DFT results

HSE06 hybrid DFT gives a (101) film of RuIrCu (about 10 Å thick, with Ag for the outermost Cu) a density of states within about 0.2 eV of the Fermi level of 0.658 states/eV per atom. AM05 predicts that TaNb₂Mn₃ (space group P4/mmm) has a density of states within about 0.2 eV of the Fermi level of 0.344 states/eV per atom. SG4 predicts that Ir₃Pt (space group P4/mmm) has a density of states within about 0.2 eV of the Fermi level of 1.043 states/eV per atom and a mean Fermi velocity of 4.989 10⁵ m/s. r2SCAN-L gives the (1 0 0) surface of ScNi₂Al₂ (space group P4/nmm) (7.6 Å thick layer) a density of states within about 0.2 eV of the Fermi level of 0.562 states/eV per atom. r2SCAN+D3(BJ) gives the (10-11) surface of corundum-type divanadium trioxide (4.0 Å thick layer) a density of states within about 0.2 eV of the Fermi level of 0.250 states/eV per atom, a spin polarisation near the Fermi level of 99.01 % and a largest spin moment on one atom of 1.313 μB. r2SCAN meta-GGA gives the (1 0 0) surface of CaAu₂GaGe (space group P4/nmm) (6.4 Å thick layer) a density of states within about 0.2 eV of the Fermi level of 0.565 states/eV per atom. r2SCAN meta-GGA gives a 2D sheet of Si₂Te (space group Cmcm) (3 monolayers) a density of states within about 0.2 eV of the Fermi level of 0.069 states/eV per atom. HISS predicts that the (0001) surface of VMo₆ (space group R-3m) (6.3 Å thick layer) has a density of states within about 0.2 eV of the Fermi level of 0.760 states/eV per atom.